DFT results

Compound & Case & Method & Remark & Result \\
\hline
reaction Ru(dmbd)* → Ru(CH3C(CH2)C(CH2)CH2)* + H* on Ru(10-15) & dmbd: 2,3-dimethylbutadiene & harmonic transition-state theory on r2SCAN+rVV10//rev-vdW-DF2 & the same calculation in rev-vdW-DF2 missed its lab check on barriers; the barrier may be too low, as DFT didn't follow the whole path & log10 of the forward rate constant in s⁻¹ (200 °C) 9.7; log10 of the forward rate constant in s⁻¹ (300 °C) 10.3; log10 of the forward rate constant in s⁻¹ (400 °C) 10.7; log10 of the backward rate constant in s⁻¹ (300 °C, per site at unit coverages) 4.1 \\
loss of one H atom from adsorbed C$_2$H$_2$ to the Rh(211) surface, leaving CHC* and H* & - & harmonic transition-state theory on rev-vdW-DF2 & this method missed its lab check on barriers & log10 of the forward rate constant in s⁻¹ (200 °C) 12.4; log10 of the forward rate constant in s⁻¹ (300 °C) 12.5; log10 of the forward rate constant in s⁻¹ (400 °C) 12.7; log10 of the backward rate constant in s⁻¹ (300 °C, per site at unit coverages) 7.5; log10 of the reaction probability per collision from the gas (300 °C) 0.0 \\
surface step CH$_3$CHC(C)O* + O* → CH$_2$CHC(C)O* + OH* on the (321) face of molybdenum & - & harmonic transition-state theory on rev-vdW-DF2 & this method missed its lab check on barriers & log10 of the forward rate constant in s⁻¹ (200 °C, per site at unit coverages) -0.9; log10 of the forward rate constant in s⁻¹ (300 °C, per site at unit coverages) 1.6; log10 of the forward rate constant in s⁻¹ (400 °C, per site at unit coverages) 3.4; log10 of the backward rate constant in s⁻¹ (300 °C, per site at unit coverages) 1.7 \\
the reaction H2* → 2 H* on Ir(111) precovered with 3.1 acac per nm² & 1.61 nm² cell, acac: acetylacetonate & harmonic transition-state theory on rev-vdW-DF2 & this method missed its lab check on clean surfaces' barriers; an adsorbed state may be short-lived; only a state on top of the layer, and a chemisorbed one may have been missed; it may split as it lands; the layer has a lower arrangement that the search missed; the search may have missed a lower arrangement of the layer; no saddle, as the path falls straight to the products & log10 of the forward rate constant in s⁻¹ (200 °C) 11.4; log10 of the forward rate constant in s⁻¹ (300 °C) 11.2; log10 of the forward rate constant in s⁻¹ (400 °C) 11.1 \\